{"formula": "potassium titanium telluride K5Ti6Te12", "sg": "#6", "case": "(120) slab", "xc": "r2SCAN+rVV10", "surface energy γ [J/m²]": 0.40}
{"formula": "iron uranium oxide Fe2UO6", "sg": "#162", "case": "(2-1-12) slab", "xc": "r²SCAN", "surface energy γ [J/m²]": 1.11}
{"formula": "V-Mn-Ga compound V3Mn4Ga", "sg": "#229", "case": "(110) slab", "xc": "r²SCAN", "surface energy γ [J/m²]": 2.02}
{"formula": "Bi2Te2O7", "sg": "#12", "case": "(11-1) slab", "xc": "r²SCAN", "surface energy γ [J/m²]": 0.15}
{"formula": "FeNi2Ge2As", "sg": "#62", "case": "(101) slab", "xc": "r²SCAN", "surface energy γ [J/m²]": 1.39}
{"formula": "silver copper gallium selenide AgCuGa2Se4", "sg": "#82", "case": "(102) slab", "xc": "r²SCAN", "surface energy γ [J/m²]": 0.41}
{"formula": "scandium ruthenium iridium silicide Sc6Ru8Ir8Si7", "sg": "#225", "case": "(110) slab", "xc": "r²SCAN", "surface energy γ [J/m²]": 2.08}
{"formula": "W2GeSi3", "sg": "Pmma", "case": "(111) surface", "xc": "r²SCAN", "surface energy γ [J/m²]": 2.04}
{"formula": "FeCo2B", "sg": "Pnma", "case": "(010) surface", "xc": "r²SCAN", "surface energy γ [J/m²]": 2.80}
{"formula": "thallium indium selenide Tl4In2Se5", "sg": "#14", "case": "(011) slab", "xc": "r2SCAN+rVV10", "surface energy γ [J/m²]": 0.31}
{"formula": "Zn3TeSe2", "sg": "#44", "case": "(310) slab", "xc": "r2SCAN+rVV10", "surface energy γ [J/m²]": 0.64}
{"formula": "copper gold tin germanide Cu5AuSnGe", "sg": "#25", "case": "(001) slab", "xc": "r²SCAN", "surface energy γ [J/m²]": 0.94}
{"formula": "chromium boride Cr5B3", "sg": "#140", "case": "(001) slab, alternative termination, non-spin-polarized", "xc": "r²SCAN", "surface energy γ [J/m²]": 3.64}
{"formula": "Hg3AsSe4Br", "sg": "#186", "case": "(10-10) slab", "xc": "r2SCAN+rVV10", "surface energy γ [J/m²]": 0.53}
{"formula": "Sc-Pt-Al compound Sc2PtAl", "sg": "#123", "case": "(001) slab", "xc": "r²SCAN", "surface energy γ [J/m²]": 1.57}
{"formula": "bismuth uranate", "sg": "#71", "case": "(110) slab", "xc": "r²SCAN", "remark": "perhaps lowered by a distortion", "surface energy γ [J/m²]": 0.44}